Q: What does PBEsol give for Y$_4$AsP$_2$Sb [P2/m]?
A: The total energy with respect to the Cmmm-ordered phase is -24.10 meV/atom.

Task: estimate the r2SCAN result for ordered Zr$_{0.75}$Ti$_{0.25}$Se$_2$ [Immm].
Answer: total energy with respect to the Cmmm-ordered phase 1.063 meV/atom

Task: estimate the HSE06 result for Sr$_2$Ni$_4$Mg$_3$Zn$_3$ [P6/mmm] (remark: doubtful: it includes the strain energy of another functional's geometry).
Answer: total energy with respect to the Cmmm-ordered phase 9.991 meV/atom

Q: What does mBEEF give for Rh$_6$SnPb [Cm] (remark: doubtful: it includes the strain energy of another functional's geometry)?
A: The total energy with respect to the Cmmm-ordered phase is -2.232 meV/atom.

Q: What does HSE06 give for ordered Mg$_{0.25}$Cd$_{0.75}$O [Cmmm] (ordered, space group Imma)?
A: The total energy with respect to the Cmmm-ordered phase is 0.000 meV/atom.

Task: estimate the AM05 result for MnSn2TaO8 [Imm2] (remark: doubtful: it includes the strain energy of another functional's geometry).
Answer: total energy with respect to the Cmmm-ordered phase -10.68 meV/atom

Task: estimate the WC result for ordered ScTe$_{0.75}$Se$_{0.25}$ [Cmmm] (ordering with Imma symmetry, 42% of pairs unlike) (remark: doubtful: it includes the strain energy of another functional's geometry).
Answer: total energy with respect to the Cmmm-ordered phase 0.009 meV/atom

Q: What does HSE06 give for YTaBi$_2$O$_8$ [Cmm2] (remark: doubtful: it includes the strain energy of another functional's geometry)?
A: The total energy with respect to the Cmmm-ordered phase is -44.81 meV/atom.

Q: What does HSE12s give for Ba$_3$CaTe$_2$Se$_2$ [Imm2] (remark: doubtful: it includes the strain energy of another functional's geometry)?
A: The total energy with respect to the Cmmm-ordered phase is -25.58 meV/atom.

Task: estimate the HSE12s+SOC result for NiRuAl$_3$ [Cmcm] (remark: doubtful: it includes the strain energy of another functional's geometry).
Answer: total energy with respect to the Cmmm-ordered phase 30.97 meV/atom

Task: estimate the MACE-MPA-0 (machine-learned potential) result for Ag$_2$AuCu$_5$ [Amm2].
Answer: total energy with respect to the Cmmm-ordered phase -7.609 meV/atom

Task: estimate the r2SCAN+rVV10 result for Ca$_2$CoCuO$_4$ [Immm] (ordering with Immm symmetry, 100% of pairs unlike) (remark: doubtful: it includes the strain energy of another functional's geometry).
Answer: total energy with respect to the Cmmm-ordered phase 41.71 meV/atom

Task: estimate the HSE06 result for GaTaO$_4$ [P-42$_1$m].
Answer: total energy with respect to the Cmmm-ordered phase 3.029 meV/atom

Task: estimate the BEEF-vdW result for Zr$_4$C$_2$NO [P2/m] (remark: doubtful: it includes the strain energy of another functional's geometry).
Answer: total energy with respect to the Cmmm-ordered phase -21.29 meV/atom

Task: estimate the PBEsol result for WAlO4 [Imm2].
Answer: total energy with respect to the Cmmm-ordered phase 58.60 meV/atom

Task: estimate the HSE06 result for Na$_2$PbI$_4$ [Imma] (ordering with Imma symmetry, 46% of pairs unlike).
Answer: total energy with respect to the Cmmm-ordered phase 39.06 meV/atom